Relaxed structures from a DFT study of the reaction Si-C + H2S → Si-SH + H-C of one molecule with one Si-C bond in amorphous SiOCN with 11% H (modelled as Si40O40N18C10H14)

They can include metastable forms, forms that only their symmetry keeps from distorting, and reference structures, such as a clean host or a free molecule. Many lattices were held, and may come from another functional. Learned potentials proposed many of the starting structures, and made any amorphous part.

A cell of the film with the gas or its products, at a minimum along the reaction's path (10 C, 16 H, 18 N, 40 O, 1 S and 40 Si atoms), relaxed in r2SCAN+rVV10:
125
Lattice="11.8071 -0.0246 -0.1788 -0.0242 11.4162 0.0065 -0.1796 0.0069 11.4107" pbc="T T T"
O 5.924 7.796 -0.06
C 0.74 0.86 -0.011
Si 5.235 6.285 -0.028
C 2.265 3.549 0.053
Si 9.018 7.62 0.27
Si 10.756 3.975 0.435
Si 7.707 4.828 0.352
C 3.362 6.674 0.374
N 1.594 9.434 0.524
H 3.888 10.677 0.607
C 4.321 9.683 0.687
O 4.006 1.366 0.76
Si 1.277 2.377 1.084
N 6.107 5.148 1.066
Si 2.972 8.491 1.113
Si 0.684 10.69 1.245
Si 2.672 5.17 1.297
N 10.853 10.053 1.344
C 9.183 4.359 1.374
H 5.169 9.705 1.383
O 11.736 3.111 1.461
H 9.028 3.406 1.898
N 9.178 7.753 1.961
H 9.319 5.137 2.138
H 0.316 5.486 2.174
Si 3.816 1.664 2.341
O 2.247 2.177 2.409
Si 5.391 4.266 2.424
O 3.865 4.818 2.378
H 8.332 7.911 2.504
Si 10.466 8.795 2.465
O 5.079 2.647 2.615
C 1.331 5.562 2.552
O 2.644 8.123 2.655
O 1.299 10.959 2.706
O 0.009 7.986 2.907
O 3.794 0.35 3.3
H 1.454 4.796 3.323
Si 1.407 7.252 3.254
H 8.445 1.715 3.592
N 6.439 4.428 3.751
H 9.362 3.178 3.943
H 6.805 5.366 3.909
O 9.888 9.342 3.886
Si 2.365 11.146 3.91
C 8.685 2.437 4.389
O 2.663 9.758 4.711
O 10.495 0.259 4.933
H 1.075 1.58 4.883
Si 7.151 3.369 4.932
O 1.565 7.38 4.88
C 1.617 0.705 5.206
H 1.209 3.648 5.184
Si 10.497 10.073 5.185
S 2.533 3.557 5.373
Si 9.644 1.471 5.645
H 8.811 7.607 5.623
Si 1.641 8.85 5.581
O 0.154 9.499 5.631
O 6.119 2.346 5.684
H 0.993 0.091 5.839
H 2.518 0.941 5.769
O 7.656 4.43 6.019
H 0.931 6.084 6.106
N 8.098 7.134 6.17
O 10.738 2.331 6.511
O 9.544 9.757 6.46
O 8.58 0.744 6.65
O 10.044 5.154 6.602
Si 8.479 5.56 6.774
N 6.866 9.817 6.915
N 0.88 5.578 6.985
O 3.991 1.681 7.062
Si 7.079 8.112 7.148
O 2.137 8.704 7.089
Si 5.569 2.028 7.176
O 5.599 7.454 7.157
Si 8.378 10.646 7.185
Si 2.563 2.396 7.25
O 3.586 6.056 7.328
Si 11.269 5.22 7.666
O 4.094 10.363 7.698
Si 2.322 5.189 7.806
O 6.14 0.687 7.872
Si 11.547 2.229 7.925
Si 5.674 10.556 8.014
N 1.286 1.493 8.056
O 5.94 3.266 8.141
O 2.844 3.676 8.184
O 8.012 5.425 8.32
Si 4.631 6.824 8.305
Si 2.897 9.429 8.314
O 10.717 6.324 8.745
N -0.027 3.823 8.761
N 7.618 7.957 8.797
O 8.516 10.544 8.8
O 10.721 1.217 8.896
C 3.701 8.121 9.324
N 1.737 10.321 9.273
N 1.994 5.538 9.44
Si 7.344 6.41 9.43
Si 1.648 0.603 9.575
Si 5.861 3.967 9.591
C 5.544 5.792 9.58
Si 7.635 9.44 9.642
N 5.978 9.97 9.627
O 3.112 1.274 9.82
Si 2.421 7.005 10.137
N 0.853 7.706 10.077
O 11.038 9.903 10.129
Si 0.994 4.355 10.157
Si 11.32 6.649 10.217
Si 0.761 9.356 10.35
Si 10.642 1.317 10.521
O 4.763 3.198 10.486
O 7.232 3.812 10.506
Si 4.888 8.993 10.56
O 10.152 2.834 10.782
Si 3.474 2.395 10.939
N 11.595 5.129 10.99
N 8.01 6.314 11.005
O 9.475 0.346 11.073
N 8.461 9.217 11.103
O 10.393 7.471 11.232
Si 9.852 10.202 11.256

A cell of the film after the reaction (10 C, 16 H, 18 N, 40 O, 1 S and 40 Si atoms), relaxed in r2SCAN+rVV10:
125
Lattice="11.8071 -0.0246 -0.1788 -0.0242 11.4162 0.0065 -0.1796 0.0069 11.4107" pbc="T T T"
O 5.925 7.795 -0.05
Si 10.03 10.191 -0.142
C 0.742 0.854 0
Si 5.235 6.284 -0.019
C 2.264 3.542 0.062
Si 9.018 7.616 0.278
Si 10.756 3.968 0.45
Si 7.706 4.82 0.356
C 3.366 6.67 0.392
N 1.596 9.427 0.531
H 3.884 10.671 0.616
O 4.024 1.351 0.739
C 4.32 9.679 0.701
Si 1.28 2.369 1.094
N 6.103 5.14 1.072
Si 2.972 8.487 1.129
Si 2.67 5.165 1.315
Si 0.686 10.684 1.252
C 9.178 4.35 1.382
H 5.168 9.706 1.397
N 10.854 10.049 1.355
O 11.742 3.106 1.471
H 9.023 3.397 1.905
N 9.183 7.75 1.969
H 9.312 5.127 2.147
H 0.315 5.526 2.14
Si 3.834 1.636 2.316
O 2.269 2.16 2.407
Si 5.39 4.258 2.429
O 3.86 4.804 2.398
H 8.337 7.9 2.514
Si 10.467 8.793 2.477
O 5.077 2.634 2.616
C 1.319 5.563 2.553
O 2.643 8.12 2.67
O 1.311 10.945 2.709
O 0.011 7.989 2.922
O 3.812 0.332 3.289
H 1.384 4.789 3.327
Si 1.404 7.246 3.267
H 8.438 1.718 3.6
N 6.435 4.422 3.755
H 6.796 5.363 3.912
O 9.888 9.34 3.899
Si 2.379 11.133 3.91
H 9.362 3.176 3.955
C 8.68 2.437 4.397
O 2.67 9.752 4.724
H 3.215 2.896 4.777
O 10.488 0.26 4.944
H 1.12 1.607 4.852
Si 7.149 3.369 4.94
O 1.559 7.379 4.894
C 1.634 0.717 5.183
Si 10.496 10.075 5.196
S 2.288 3.631 5.416
H 8.81 7.608 5.635
Si 1.641 8.849 5.592
O 0.159 9.511 5.641
Si 9.635 1.471 5.654
O 6.106 2.349 5.682
H 0.979 0.119 5.799
H 2.519 0.928 5.783
O 7.649 4.432 6.029
H 0.954 6.068 6.123
N 8.097 7.135 6.181
O 10.712 2.329 6.535
O 9.544 9.756 6.472
O 10.044 5.151 6.606
O 8.564 0.739 6.652
Si 8.48 5.559 6.782
N 6.862 9.818 6.926
O 3.96 1.699 7.028
N 0.898 5.531 6.984
O 2.132 8.693 7.101
Si 5.54 2.035 7.169
Si 2.532 2.415 7.239
O 5.597 7.456 7.167
Si 7.077 8.113 7.158
Si 8.375 10.644 7.194
O 3.584 6.06 7.349
Si 11.273 5.199 7.666
O 4.087 10.356 7.705
Si 2.33 5.195 7.845
O 6.107 0.694 7.87
Si 11.537 2.22 7.935
Si 5.667 10.557 8.021
N 1.275 1.488 8.056
O 5.918 3.269 8.139
O 2.827 3.673 8.199
O 8.016 5.425 8.329
Si 4.634 6.829 8.32
Si 2.892 9.424 8.324
O 10.736 6.318 8.739
N -0.031 3.812 8.775
N 7.616 7.958 8.807
O 8.511 10.546 8.81
O 10.719 1.205 8.911
C 3.699 8.121 9.339
N 1.733 10.317 9.279
Si 7.345 6.409 9.44
N 1.99 5.538 9.467
Si 1.644 0.602 9.571
Si 5.857 3.969 9.591
C 5.545 5.793 9.588
N 5.974 9.972 9.636
Si 7.632 9.442 9.652
O 3.108 1.275 9.811
N 0.853 7.703 10.087
O 11.036 9.9 10.14
Si 0.987 4.347 10.171
Si 11.321 6.643 10.22
Si 2.421 7.006 10.158
Si 0.759 9.354 10.359
Si 10.642 1.31 10.536
O 4.757 3.204 10.487
O 7.228 3.809 10.506
Si 4.887 8.994 10.572
O 10.153 2.826 10.797
Si 3.471 2.394 10.931
N 11.588 5.123 10.998
N 8.007 6.31 11.016
O 9.474 0.342 11.089
N 8.459 9.214 11.113
O 10.39 7.466 11.229

A cell of the film with the gas or its products, at a minimum along the reaction's path (10 C, 16 H, 18 N, 40 O, 1 S and 40 Si atoms), relaxed in r2SCAN+rVV10:
125
Lattice="11.6475 0.0188 0.1176 0.0186 11.5256 -0.0268 0.1177 -0.0266 11.4698" pbc="T T T"
O 0.101 4.078 0.307
H 6.187 3.036 0.355
Si 7.385 4.982 0.402
N 4.041 5.725 0.359
Si 5.192 7.023 0.591
C 9.261 5.054 0.716
O 11.548 6.87 0.704
Si 8 7.748 0.746
O 7.389 9.24 0.719
O 0.034 0.719 0.858
Si 10.297 3.514 0.918
Si 8.051 10.728 0.931
N 6.801 6.51 1
H 3.647 8.822 0.984
N 6.543 3.618 1.123
Si 11.179 10.736 1.246
C 4.371 8.315 1.63
Si 3.361 5.07 1.813
O 1.749 5.213 1.783
N 9.582 10.426 1.803
H 5.085 9.085 1.929
O 7.14 0.006 2.046
Si 0.669 6.439 2.006
O 3.956 3.588 2.119
N 9.007 7.605 2.11
O 0.637 10.191 2.157
Si 9.343 5.938 2.368
Si 5.535 3.286 2.508
H 11.284 2.164 2.726
C 10.546 2.974 2.733
N 1.643 7.711 2.779
Si 9.467 9.062 2.884
O 3.809 6.026 3.043
Si 3.4 7.614 3.028
O 5.591 1.753 3.057
H 9.62 2.522 3.121
C 10.927 5.945 3.242
O 8.247 5.114 3.253
Si 0.793 9.112 3.334
Si 6.331 0.331 3.418
O 5.305 10.596 3.635
O 5.883 4.296 3.74
N 10.831 8.731 3.875
O 8.218 9.268 3.912
Si 11.054 4.288 4.016
H 1.763 3.922 4.347
Si 6.995 5.33 4.255
O 6.653 6.933 4.267
N 3.85 8.269 4.542
O 1.543 9.886 4.534
Si 10.632 7.186 4.616
H 8.413 0.327 4.692
N 0.901 4.245 4.777
Si 7.672 8.081 4.902
Si 4.904 9.62 4.89
C 7.367 0.508 4.98
H 7.314 1.557 5.311
O 10.029 4.431 5.316
N 9.074 7.069 5.409
O 0.146 6.856 5.574
O 7.477 4.935 5.776
O 2.599 6.051 5.827
Si 1.066 5.541 5.898
C 6.528 9.174 5.912
S 10.867 1.482 6.018
Si 3.322 7.478 6.027
Si 2.211 10.088 5.976
N 3.888 10.511 5.97
Si 9.008 5.413 6.125
H 9.658 2.02 6.23
H 10.466 0.267 6.421
Si 7.019 10.979 6.469
O 1.357 11.272 6.736
O 4.71 7.142 6.763
N 2.308 8.592 6.9
O 5.728 0.15 7.323
Si 5.909 8.11 7.274
H 3.565 1.958 7.37
O 0.617 5.16 7.403
Si 4.498 10.661 7.586
O 8.152 11.024 7.63
N 9.488 5.175 7.756
H 2.191 2.976 7.853
C 2.772 2.083 8.121
O 6.827 6.999 8.09
Si 1.75 0.507 8.191
N 5.257 9.265 8.329
H 8.861 5.628 8.425
Si 11.021 4.924 8.529
Si 2.263 9.056 8.558
C 3.042 10.789 8.721
O 9.433 1.383 8.906
O 0.705 9.18 8.951
O 4.637 5.704 9.06
Si 8.802 11.398 9.069
O 9.937 10.239 9.16
N 11.51 3.436 9.309
Si 6.15 6.276 9.405
C 0.383 0.528 9.526
H 7.231 4.226 9.59
O 3.142 8.167 9.622
Si 10.713 1.958 9.729
O 11.002 5.983 9.78
Si 4.703 8.718 9.832
Si 11.422 10.32 9.766
Si 3.454 2.273 9.859
O 2.169 4.904 10.053
O 4.38 3.526 10.222
N 7.122 5.07 10.153
O 4.407 1.039 10.34
Si 3.793 5.042 10.282
Si 1.075 3.749 10.447
Si 3.671 11.134 10.405
N 5.715 7.553 10.473
H 6.852 11.151 10.585
C 7.867 -0.009 10.741
H 7.769 1.069 10.922
N 2.023 2.367 10.864
O 4.701 9.992 10.86
O 9.185 7.469 10.976
Si 1.259 0.858 11.136
Si 10.381 6.342 11.232
O 10.077 2.307 11.253
O 11.4 9.9 11.325
O 2.441 11.283 11.45

A cell of the film after the reaction (10 C, 16 H, 18 N, 40 O, 1 S and 40 Si atoms), relaxed in r2SCAN+rVV10:
125
Lattice="11.6475 0.0188 0.1176 0.0186 11.5256 -0.0268 0.1177 -0.0266 11.4698" pbc="T T T"
O 2.237 11.363 0.026
H 6.232 3.194 0.323
O 0.159 4.217 0.288
Si 7.47 5.122 0.287
N 4.169 5.864 0.314
Si 5.307 7.18 0.518
C 9.341 5.164 0.63
O 11.66 6.981 0.578
O 7.509 9.345 0.625
Si 8.143 7.862 0.658
Si 10.36 3.629 0.88
N 6.922 6.655 0.864
O 11.616 0.8 0.991
Si 8.07 10.831 1.024
N 6.629 3.789 1.06
H 4.438 9.365 1.303
Si 11.105 10.805 1.267
O 1.894 5.336 1.647
Si 3.494 5.244 1.773
C 4.711 8.422 1.768
Si 0.799 6.535 1.858
N 9.126 7.682 2.038
N 9.562 10.505 1.967
O 4.064 3.768 2.099
O 0.624 10.233 2.085
O 7.115 11.499 2.147
Si 9.454 6.009 2.297
H 5.602 8.641 2.377
H 11.411 2.166 2.487
Si 5.644 3.495 2.466
C 10.708 2.99 2.63
N 1.745 7.839 2.651
O 5.669 1.96 2.962
O 3.884 6.192 3.028
Si 3.484 7.784 2.992
Si 9.521 9.059 2.958
H 9.82 2.543 3.102
C 11.112 5.906 3.082
O 8.319 5.241 3.18
Si 0.844 9.185 3.274
Si 6.251 0.524 3.448
O 5.07 10.943 3.648
O 5.981 4.482 3.728
N 10.937 8.669 3.841
Si 11.352 4.244 3.868
O 8.373 9.043 4.125
H 2.102 4.045 4.16
Si 7.188 5.348 4.339
Si 10.934 7.07 4.474
N 3.776 8.497 4.524
O 1.453 10.042 4.502
N 1.223 4.271 4.617
O 6.932 6.926 4.782
H 8.268 0.451 4.852
Si 4.663 9.97 4.903
C 7.239 0.804 5.038
H 6.944 9.612 5.082
H 7.319 1.888 5.203
O 10.376 4.144 5.2
Si 8.26 7.83 5.242
N 9.489 6.655 5.272
O 0.491 6.858 5.392
O 7.783 4.636 5.692
Si 1.327 5.521 5.808
O 2.82 6.124 5.874
C 6.24 9.728 5.902
Si 9.331 5.072 6
Si 3.297 7.672 6.014
Si 1.996 10.246 6
N 3.629 10.76 6.011
Si 6.74 11.451 6.587
O 4.693 7.479 6.756
O 1.122 11.399 6.794
N 2.165 8.716 6.87
S 8.775 8.858 7.039
Si 5.941 8.413 7.211
O 0.739 5.142 7.275
O 5.389 0.535 7.39
H 3.512 2.016 7.405
H 9.428 7.825 7.6
Si 4.324 10.851 7.604
N 9.674 4.956 7.663
O 7.812 11.507 7.811
H 2.181 3.068 7.908
O 6.745 7.159 7.994
Si 1.651 0.604 8.226
C 2.73 2.154 8.163
H 8.9 5.208 8.283
N 5.227 9.514 8.316
Si 11.186 4.935 8.465
Si 2.134 9.139 8.543
C 2.896 10.862 8.757
O 9.444 1.62 8.883
O 4.666 5.737 9.007
O 0.575 9.27 8.989
O 9.814 10.486 9.101
Si 8.695 0.169 9.159
N 11.641 3.505 9.313
Si 6.145 6.408 9.305
H 7.11 4.313 9.532
O 3.093 8.217 9.502
C 0.325 0.63 9.567
Si 10.746 2.089 9.726
O 11.091 6.066 9.653
Si 4.635 8.816 9.751
Si 11.289 10.45 9.757
Si 3.458 2.317 9.897
N 7.161 5.199 10.04
O 2.25 4.97 10.067
O 4.414 3.562 10.256
Si 3.878 5.105 10.273
O 4.361 1.047 10.372
N 5.699 7.685 10.373
Si 3.56 11.173 10.431
Si 1.16 3.825 10.471
H 6.858 0.004 10.791
C 7.931 0.259 10.902
N 2.04 2.421 10.925
O 9.311 7.572 10.879
O 4.546 9.997 10.878
Si 10.491 6.43 11.123
Si 1.21 0.937 11.171
H 7.939 1.325 11.162
O 10.122 2.437 11.233
O 11.156 10.024 11.313
